Computed values

Crystal  System  Method  Remark  Energy of adsorption, negative when adsorption is favorable [eV]
WF6 adsorption complex on hydroxylated m-HfO2(-111) (2.3 terminal OH/nm², 2.3 bridging OH/nm², 2.3 H2O/nm²)  non-dissociative adsorption, θ = 0.76 nm⁻²  ωB97M-V//r2SCAN+rVV10  not checked against measurements; a bond of the surface opens  -2.72